When a neutral La vacancy in LaNi2Al3 (P6/mmm) (36-atom cell) is calculated with rev-vdW-DF2, the density of states N(E) averaged over approximately EF ± 0.4 eV is 0.673 states/eV per atom.
We ran DFT (r2SCAN) on a P_C center (site 4 of 6) in C6MoNb2W3 (Pmm2, orthorhombic) (8.33% P) and found that its density of states N(E) averaged over approximately EF ± 0.4 eV is 0.397 states/eV per atom.
When GeO4Ti(100) (I-4m2, tetragonal) (9.3 Å film) is calculated with hybrid DFT (HSE06), the E_vac − E_CBM is 3.8 eV.
We ran rev-vdW-DF2 on As substituting for Si in hexagonal WSi2 (P6222) (1 in 18) (remark: doubtful: it includes the strain energy of another functional's geometry) and found that its substitutional energy is 1.8 eV.